methylated a-SiO2 slab modeling SiOCH, bearing 2.8 Si-CH3 groups and 1.4 OH groups per nm², reaction O-H* + Ru(PhEt)(Et-chd) → O-Ru(PhEt)(Et-chd·H)* (Ru(PhEt)(Et-chd) = (1-ethyl-1,4-cyclohexadiene)(ethylbenzene)ruthenium) at a full inhibitor layer of bis(dimethylamino)dimethylsilane (bound by SiMe2(NMe2)2 + H* → SiC4H12N* + C2H7N; 0.7 per nm²), at a gas pressure of 10 Pa, in a 1.45 nm² simulation cell
functional: transition-state theory on optB88-vdW//r2SCAN+rVV10
remark: not checked against measurements; one patch of a glass that a learned potential made; the slab may have a lower form; with estimated vibrations
Arrhenius activation energy E_a with the adsorbed state as initial state, T = 250 °C: 1.72 eV
common logarithm of the forward reaction rate coefficient (per second, from the adsorbed state) at 250 °C: -4.0
log10(k_−1/s⁻¹) for the reverse step at 250 °C: 2.3
log10(forward TOF / s⁻¹) at 250 °C, without the back reaction: -10.6